Computed values

Formula; Symmetry; Method; Result
orthorhombic Y2InN; Cmcm, orthorhombic; DFT-PBEsol; DOS within ~0.2 eV of E_F 0.653 states/eV per atom
Pd3AgZn; C2/m; DFT-PBEsol; "DOS within ~0.2 eV of E_F 0.415 states/eV per atom; VRH shear modulus G 47.76 GPa; E_VRH 130.8 GPa; Poisson's ratio (Voigt–Reuss–Hill average) 0.369; polycrystalline P-wave velocity 4.543 km/s; polycrystalline transverse sound velocity 2.067 km/s"